DFT results

- orthorhombic CTi3 (Cmcm): HSE volume 13.2 Å³ per atom
- trigonal Cd4Mg2Se5Te (P3m1): HISS mean electron effective mass 0.16 electron masses
- tetragonal BaCdIn3 (I4mm): HSE formation energy -0.44 eV per atom
- Cd2Sn2BiAs3 (C2): PET-MAD-S 1.6 (machine-learned potential) formation energy -0.12 eV per atom
- cubic AuGaNi2 (Fm-3m): GGA-PBEsol volume 12.8 Å³ per atom
- LaScPt2Zn (I-4m2): rMS-RPBEl formation energy -0.97 eV per atom
- orthorhombic BGaIn2P3Sb (Pmm2): r²SCAN (remark: doubtful) mean electron effective mass 0.11 electron masses
- tetragonal AsZn2 (P4/nmm): HSE (remark: doubtful: it includes the strain energy of another functional's geometry) formation energy 0.07 eV per atom
- spinel CdSc2Se4: LDA computed band gap 0.21 eV
- Ti6Ga2C (P4/mmm), +2% uniaxial strain along [001], other dimensions held: GGA-PBEsol density of states within about 0.2 eV of the Fermi level 1.033 states/eV per atom, energy relative to the unstrained cell 3.660 meV/atom, uniaxial stress, positive in tension 3.813 GPa
- tetragonal AlCaMgZn2 (I-4m2), +0.75% biaxial strain in the (001) plane: PET-OMat-S (machine-learned potential) lowest optical phonon at the zone centre (negative if imaginary) 103.1 cm⁻¹
- rhombohedral B6Si (R-3m): r²SCAN density of states within about 0.4 eV of the Fermi level 0.098 states/eV per atom
- hexagonal N3Ti2Zr (P-6m2): r²SCAN (remark: doubtful) resistivity from phonons at 300 K (in the basal plane) 36.19 μΩ cm, resistivity from phonons at 300 K (along c) 13.26 μΩ cm, electron-phonon coupling constant λ 0.432, electrons' mean free path at 300 K 6.513 nm
- Fe3PtNi2 (P3m1): PET-OMat-S (machine-learned potential) volume 12.4 Å³ per atom
- TaGaF6 (Fm-3m): r²SCAN mean electron effective mass 3.29 electron masses
- trigonal LiTe2Y (P-3m1): GGA-PBEsol computed smallest direct gap 1.506 eV
- tetragonal AlFe2Ge (P4/mmm): PBEsol+DMFT largest lasting moment of a d shell in the paramagnet 0.261 μB, largest instantaneous moment of a d shell 1.639 μB, mass enhancement of the quasiparticles 1.420
- Rb3Cd2Cl7 (I4/mmm): HSE lattice constant a 5.260 Å, lattice constant c 26.61 Å, density 3.290 g/cm³, mean distance to the nearest neighbour 2.805 Å
- tetragonal AlPd2 (I4/mmm): GGA-PBEsol lowest optical phonon at the zone centre (negative if imaginary) 120.3 cm⁻¹, resistivity from phonons at 300 K (in the basal plane) 5.274 μΩ cm, resistivity from phonons at 300 K (along c) 5.159 μΩ cm, electron-phonon coupling constant λ 0.200, electrons' mean free path at 300 K 20.41 nm
- hexagonal AlNbTi (P63/mmc): PET-MAD-S 1.6 (machine-learned potential) formation energy -0.37 eV per atom
- tetragonal Fe2Ti3Zn (P4/mmm): r²SCAN volume 13.5 Å³ per atom
- tetragonal AuHf2Mn (P4/mmm): PET-OMat-S (machine-learned potential) volume 17.7 Å³ per atom
- Ba2NCl (R-3m): GGA-PBEsol shear modulus (Hill average) 20.27 GPa, Young's modulus (Hill average) 53.04 GPa, elastic constant C11 70.47 GPa, elastic constant C12 31.09 GPa, elastic constant C13 32.46 GPa
- tetragonal CrMn6Nb4V (I4/mmm): GAM formation energy 0.20 eV per atom